At the HSE06+D3 level, Ge2As2S6ClF in P3 shows a calculated E_gap of 3.34 eV. According to G₀W₀@r²SCAN (with r²SCAN's spin-orbit coupling added), Zn2SnGeP4 in I-4 has a calculated G0W0+SOC direct band gap of 1.98 eV and a lowest direct bandgap relative to the fundamental bandgap (one-shot GW with spin-orbit interaction) of 0.07 eV. According to r²SCAN, a V3O(201) slab in #12 has a work function φ of 3.90 eV. According to r²SCAN+D4, La6N2H4As5 in #14 has a B0 of 38 GPa. According to the study of doping limits (r²SCAN, against HSE06's band edges), β-MoSi2 has an n-type pinning energy below the CBM of 0.26 eV and a p-type Fermi-level pinning energy above the valence-band maximum of -1.76 eV. At the r²SCAN level, ZnP3Br2 in #122 shows a ρ_calc of 2.63 g/cm3 and a cohesive energy of 2.83 eV atom⁻¹. At the DD-RSH-CAM with spin-orbit coupling level, SnIn2CdP4 in #82 shows a calculated DD-RSH-CAM Eg(min. direct) − Eg(fundamental) of 0.00 eV. At the r²SCANh level, Sn7AlGa15NiO40 in #1 shows a ρ_calc of 5.80 g/cm3.